Formula  Space group  Case  Functional  Remark  Nuclear quadrupole coupling constant (NQCC) of gallium-69 [MHz]  net spin within the atom's Voronoi cell [electrons]
monoclinic gallia  -  magnesium–iron complex (Mg_{Ga}–Fe_{Ga}), charge 0, spin 2, on the Ga site with 6 O at a mean 2.00 Å and the Ga site with 6 O at a mean 2.00 Å, about C1 symmetry, nucleus: Ga with 4 O at 1.82 to 1.88 Å, 3.33 Å from the atom with the most spin  DD-PBE0 on HSE06 geometries  -  18.5  0.006
wurtzite gallium(III) nitride  P6_3mc  manganese–lithium complex (Mn_{Ga}–Li_{Ga}), charge +1, spin 1/2, about Cs symmetry, nucleus: Ga with 4 N at 1.93 to 1.95 Å, 5.19 Å from the atom with the most spin  r²SCAN on HSE06 geometries  the ground state is unsure; may not be the lowest state of this charge; may be spin-contaminated  11.2  0.005